DFT results

Compound, Case, Theory, Remark, Result
a-In-Ga-O (cation ratio In:Ga = 1:2), "O atom (bonded to 1 In and 3 Ga; 3.88 Å from the defect) at an O vacancy (charge +2; the missing O was bonded to 2 In and 2 Ga; nearest metals In at 2.0 Å, Ga at 2.3 Å, Ga at 2.4 Å, In at 2.5 Å and In at 3.5 Å)", LAK on r²SCAN geometries, such values missed their lab check; a learned potential made the glass, quadrupole coupling C_Q of ¹⁷O 2.84 MHz
amorphous In-Ga-Zn oxide (In:Ga:Zn = 1:2:1), "O atom (bonded to 2 In and 1 Ga at 1.87 to 2.10 Å), defect-free, quenched sample 5", r²SCAN with semicore states, such values missed their lab check; a learned potential made the glass, quadrupole coupling C_Q of ¹⁷O 5.60 MHz
a-Ga-Zn-O (cation ratio Ga:Zn = 1:1), "O atom (bonded to 2 Ga and 1 Zn; 3.96 Å from the defect) at interstitial H (charge -1; as H on metal; nearest metals Zn at 1.7 Å, Zn at 1.7 Å, Ga at 3.1 Å, Ga at 3.2 Å and Ga at 3.4 Å)", LAK on r²SCAN geometries, "such values missed their lab check; a learned potential made the glass; usually not the lowest form at this charge; the sign means little, as η is near 1", quadrupole coupling C_Q of ¹⁷O -4.02 MHz
a-Ga-Zn-O (cation ratio Ga:Zn = 1:5), "O atom (bonded to 4 Zn; 3.78 Å from the defect) at an O vacancy holding one H (charge +1; as H on metal; the missing O was bonded to 5 Zn; nearest metals Zn at 2.1 Å, Zn at 2.1 Å, Zn at 2.4 Å, Zn at 2.4 Å and Zn at 2.8 Å)", LAK on r²SCAN geometries, such values missed their lab check; a learned potential made the glass, quadrupole coupling C_Q of ¹⁷O 3.06 MHz
amorphous-phase Ga2O3, "O atom (bonded to 3 Ga; 3.61 Å from the defect) (the lower in coupling of 2 such) at interstitial H (charge -1; as a hydroxyl; nearest metals Ga at 2.4 Å, Ga at 2.6 Å, Ga at 3.0 Å, Ga at 3.4 Å and Ga at 3.4 Å)", HSE06 on r²SCAN geometries, such values missed their lab check; a learned potential made the glass; metals trap two of the electrons; includes a lasting rearrangement of the glass, quadrupole coupling C_Q of ¹⁷O 5.78 MHz
amorphous phase of In-Ga-Zn-O with 2:3:1 cation stoichiometry, "O atom (bonded to 1 In, 2 Ga and 1 Zn; 3.41 Å from the defect) at interstitial H (charge +1; as a hydroxyl; nearest metals Zn at 2.5 Å, In at 2.7 Å, Zn at 2.7 Å, In at 2.8 Å and Ga at 3.1 Å)", r²SCAN, such values missed their lab check; a learned potential made the glass; includes a lasting rearrangement of the glass, quadrupole coupling C_Q of ¹⁷O -3.02 MHz; field-gradient asymmetry η 0.36
amorphous In-Ga-Zn oxide (In:Ga:Zn = 10:1:1), "O atom (bonded to 3 In and 1 Ga; 3.08 Å from the defect) at an O vacancy with one H 2.5 Å away (charge -1; as H on metal; the missing O was bonded to 2 In and 1 Ga; the metals nearest to the vacant site are In at 1.4 Å, Ga at 1.6 Å, In at 2.2 Å, In at 3.2 Å and In at 3.5 Å)", LAK on r²SCAN geometries, "such values missed their lab check; a learned potential made the glass; metals trap two of the electrons, and in HSE06 such forms are almost never as stable as charge +1", quadrupole coupling C_Q of ¹⁷O -3.45 MHz
amorphous phase of In-Ga-Zn-O with 2:1:1 cation stoichiometry, "O atom (bonded to 2 In and 1 Zn; to 3 In and 1 Zn without the defect; 2.10 Å from the defect) at interstitial H (charge -1; as a hydroxyl; nearest metals Zn at 2.6 Å, In at 2.7 Å, In at 3.0 Å, In at 3.1 Å and In at 3.1 Å)", r²SCAN, "such values missed their lab check; a learned potential made the glass; metals trap two of the electrons, and in HSE06 such forms are almost never as stable as charge +1; includes a lasting rearrangement of the glass", quadrupole coupling C_Q of ¹⁷O 2.96 MHz; field-gradient asymmetry η 0.59
amorphous phase of In-Ga-Zn-O with 1:4:1 cation stoichiometry, "O atom (bonded to 3 In; 2.72 Å from the defect) at an O vacancy holding one H (charge -1; as H on metal; the missing O was bonded to 3 Ga; nearest metals Ga at 1.7 Å, Ga at 1.7 Å, Ga at 1.7 Å, Ga at 3.5 Å and Ga at 3.7 Å)", HSE06 on r²SCAN geometries, "such values missed their lab check; a learned potential made the glass; metals trap two of the electrons, and in HSE06 such forms are almost never as stable as charge +1", quadrupole coupling C_Q of ¹⁷O 6.07 MHz
a-In-Ga-O (cation ratio In:Ga = 1:5), "O atom (bonded to 1 In and 2 Ga; 3.19 Å from the defect) at an O vacancy holding one H (charge -1; as H on metal; the missing O was bonded to 1 In and 2 Ga; nearest metals Ga at 1.4 Å, Ga at 1.6 Å, In at 2.4 Å, Ga at 2.8 Å and Ga at 3.4 Å)", r²SCAN, "such values missed their lab check; a learned potential made the glass; metals trap two of the electrons, and in HSE06 such forms are almost never as stable as charge +1", quadrupole coupling C_Q of ¹⁷O 5.78 MHz; field-gradient asymmetry η 0.21
a-Ga-Zn-O (cation ratio Ga:Zn = 2:1), "O atom (bonded to 3 Ga at 1.87 to 2.09 Å), defect-free, quenched sample 6", r²SCAN with semicore states, such values missed their lab check; a learned potential made the glass, quadrupole coupling C_Q of ¹⁷O 5.15 MHz
a-In-Zn-O (cation ratio In:Zn = 1:2), "O atom (bonded to 1 In and 3 Zn; 3.56 Å from the defect) at interstitial H (charge -1; as a hydroxyl; nearest metals Zn at 2.5 Å, Zn at 2.7 Å, In at 2.8 Å, Zn at 2.8 Å and In at 3.1 Å)", HSE06 on r²SCAN geometries, "such values missed their lab check; a learned potential made the glass; it may ionize in a larger cell; metals trap two of the electrons, and in HSE06 such forms are almost never as stable as charge +1; includes a lasting rearrangement of the glass; the sign means little, as η is near 1", quadrupole coupling C_Q of ¹⁷O -3.01 MHz
a-In-Zn-O (cation ratio In:Zn = 5:1), "O atom (bonded to 3 In; 3.69 Å from the defect) at an O vacancy holding one H (charge -1; as H on metal; the missing O was bonded to 4 In; nearest metals In at 1.9 Å, In at 2.0 Å, In at 2.3 Å, In at 2.9 Å and Zn at 3.7 Å)", r²SCAN, "such values missed their lab check; a learned potential made the glass; it may ionize in a larger cell; metals trap two of the electrons, and in HSE06 such forms are almost never as stable as charge +1", quadrupole coupling C_Q of ¹⁷O 4.60 MHz; field-gradient asymmetry η 0.40
amorphous In-Ga-Zn oxide (In:Ga:Zn = 3:2:1), "O atom (bonded to 2 In and 1 Ga; 3.14 Å from the defect) at an O vacancy with one H 2.8 Å away (charge -1; as H on metal; the missing O was bonded to 4 In; the metals nearest to the vacant site are In at 1.7 Å, In at 2.0 Å, In at 2.2 Å, In at 2.4 Å and Ga at 3.4 Å)", HSE06 on r²SCAN geometries, "such values missed their lab check; a learned potential made the glass; it may ionize in a larger cell; metals trap two of the electrons, and in HSE06 such forms are almost never as stable as charge +1", quadrupole coupling C_Q of ¹⁷O 5.15 MHz
amorphous phase of In-Ga-Zn-O with 4:1:1 cation stoichiometry, "O atom (bonded to 1 In, 1 Ga and 1 Zn; 2.80 Å from the defect) at an O vacancy holding two H (charge 0; as two H on metals; the missing O was bonded to 3 In; nearest metals In at 2.1 Å, In at 2.2 Å, In at 2.2 Å, In at 3.0 Å and In at 3.4 Å)", r²SCAN, such values missed their lab check; a learned potential made the glass, quadrupole coupling C_Q of ¹⁷O 4.45 MHz; field-gradient asymmetry η 0.49
amorphous phase of In-Ga-Zn-O with 1:3:6 cation stoichiometry, "O atom (bonded to 1 Ga and 3 Zn; 2.86 Å from the defect) at an O vacancy holding one H (charge -1; as H on metal; the missing O was bonded to 4 Zn; nearest metals Zn at 1.6 Å, Zn at 1.8 Å, Zn at 1.8 Å, Zn at 2.3 Å and Zn at 3.1 Å)", HSE06 on r²SCAN geometries, "such values missed their lab check; a learned potential made the glass; metals trap two of the electrons, and in HSE06 such forms are almost never as stable as charge +1", quadrupole coupling C_Q of ¹⁷O 2.67 MHz